ThAl2As2Te2 [P-3m1, no. 164] was studied in HSE06+D3, where its V/N equals 29.3 Å^3/atom.